Simulation summary

## substrate-free film with 3 layers of cations cut parallel to (100) from a theta-phase Al₂O₃ crystal (C2/m), indexed on a 11.8 × 2.9 × 5.6 Å cell, bare
r2SCAN+rVV10 results
remark: not checked against measurements
mean cation–O bond length for 2-coordinate O on the higher-vacuum-level side: 1.67 Å
mean QTAIM charge of O coordinated by 2 cations at the surface with the higher vacuum level: -1.62 e
mean cation–O bond length for 3-coordinate O on the higher-vacuum-level side: 1.86 Å
mean QTAIM charge of O coordinated by 3 cations at the surface with the higher vacuum level: -1.67 e
mean cation–O bond length for 4-coordinate O on the higher-vacuum-level side: 1.93 Å
mean QTAIM charge of O coordinated by 4 cations at the surface with the higher vacuum level: -1.69 e

## InGaZnO₄ (P2/m), Fᵢ–F_O, Ga and Zn ordered in rows, charge +2, spin 1, on the O site with 2 Ga and 2 Zn at a mean 1.99 Å, about C1 symmetry, nucleus: O with 1 Ga at 1.94 Å and 2 Zn at 2.05 Å, with the most spin
r2SCAN on HSE06 geometries results
remark: the defect's images may have set the spin's place; in a test radical the isotropic part was over 25% off the all-electron value
isotropic part of the ¹⁷O hyperfine tensor: -41.2 MHz
electron–nuclear dipolar coupling constant T for ¹⁷O (A∥ = A_iso + 2T): -48.5 MHz

## Ta₆Ga₅ (P6₃/mmc), r2SCAN structure
PBEsol + Boltzmann transport with a constant relaxation time results
remark: the same calculation in r2SCAN missed its lab check on Hall coefficients for a constant mean free path
ordinary Hall coefficient for B ∥ a and ω_cτ ≪ 1 at 295 K (R_H < 0 for electrons): 10.3 ×10⁻¹⁰ m³/C
weak-field ordinary Hall constant at 295 K for a c-axis field (positive if hole-like): 8.21 ×10⁻¹⁰ m³/C
low-field ordinary Hall constant at 295 K, averaged over field directions (positive if hole-like): 9.60 ×10⁻¹⁰ m³/C

## gaseous NbOF3⁺, doublet, cation of: trifluorooxoniobium
ωB97X-D3(BJ) results
net atomic charge of niobium in the Hirshfeld scheme: 1.42 e
net atomic charge of oxygen in the Hirshfeld scheme: -0.06 e
Hirshfeld partial charge on each fluorine atom: -0.12 e
Hirshfeld atomic spin population of niobium: 0.04
Hirshfeld atomic spin population of oxygen: 0.92
Hirshfeld spin population per F atom: 0.00